Simulation summary

monocation [Pt(NH₃)(OH)(H₂O)₂]⁺ in water solution, square planar, singlet
functional: B3LYP-D4/C-PCM with no outer waters
Pt–N(NH3) distance: 2.023 Å
d(Pt–OH): 1.980 Å
shortest Pt–O(aqua) bond length: 2.095 Å
largest Pt–O_w bond distance: 2.110 Å

free-standing wurtzite (P6_3mc) ZnO(11-20) slab with 10 cation layers, with 1 × (O added as a peroxide) on each face per 29 Å² cell
functional: r²SCAN+rVV10
remark: not checked against measurements
surface stress component parallel to the 5.20 Å lattice vector (positive = tensile): 1.08 N/m
in-plane surface stress normal to the 5.20 Å lattice vector (positive = tensile): -0.24 N/m
magnitude of the surface shear stress along the 5.20 Å cell edge: 0.00 N/m

amorphous 1:3:2 indium-gallium-zinc oxide, O atom (bonded to 1 In and 3 Zn; 3.33 Å from the defect) at an O vacancy (charge +2; the missing O was bonded to 2 In, 1 Ga and 1 Zn; nearest metals Ga at 2.1 Å, In at 2.3 Å, Zn at 2.5 Å, In at 2.7 Å and Ga at 3.6 Å)
functional: r2SCAN meta-GGA
remark: such values missed their lab check; a learned potential made the glass; includes a lasting rearrangement of the glass; the sign means little, as η is near 1
¹⁷O quadrupole coupling constant (C_Q): -1.82 MHz
asymmetry parameter η of the electric field gradient tensor: 0.94

Si2N2O in Cmc21, Fe on Si's site, charge -2, spin 2, about C1 symmetry, nucleus: Si with 3 N at 1.64 to 1.75 Å and 1 O at 1.65 Å, 2.97 Å from the atom with the most spin
functional: PBEsol on HSE06 geometries
spin density integrated over the atom's Voronoi cell: 0.016 electrons